[r²SCAN+rVV10] UHgBaBr6 (P-31c): avg. Bader charge (Ba) = 1.59 e, avg. Bader charge (Hg) = 0.03 e, avg. Bader charge (U) = 2.21 e, avg. Bader charge (Br) = -0.64 e
[DFT (r2SCAN)] Al3RhTa2 (P6_3/mmc): avg. Bader charge (Ta) = 0.44 e, avg. Bader charge (Rh) = -3.53 e
[DFT (r2SCAN)] Al4Pt4Pd5 (I4/m): avg. Bader charge (Pd) = -0.78 e, avg. Bader charge (Pt) = -1.13 e, avg. Bader charge (Al) = 2.10 e
[r²SCAN+rVV10] NpTlLiSe3 (Cmcm): avg. Bader charge (Li) = 0.87 e, avg. Bader charge (Tl) = 0.61 e, avg. Bader charge (Np) = 1.89 e, avg. Bader charge (Se) = -1.12 e
[DFT (r2SCAN)] ZnRb3Cs3F8 (R-3m): avg. Bader charge (Cs) = 0.90 e, avg. Bader charge (Rb) = 0.89 e, avg. Bader charge (Zn) = 1.49 e, avg. Bader charge (F) = -0.86 e
[r²SCAN+rVV10] C3H14FGe2InN2O7 (P-1): avg. Bader charge (N) = -1.18 e, avg. Bader charge (H) = 0.32 e, avg. Bader charge (In) = 1.97 e, avg. Bader charge (Ge) = 2.50 e, avg. Bader charge (C) = 0.21 e, avg. Bader charge (O) = -1.28 e
[DFT (r2SCAN)] CuPd8P2 (C2/m): avg. Bader charge (Pd) = -0.06 e, avg. Bader charge (Cu) = 0.23 e, avg. Bader charge (P) = 0.13 e
[DFT (r2SCAN)] Rh2NiMgC (P4/mmm): avg. Bader charge (Mg) = 1.61 e, avg. Bader charge (Ni) = 0.12 e, avg. Bader charge (Rh) = -0.43 e, avg. Bader charge (C) = -0.87 e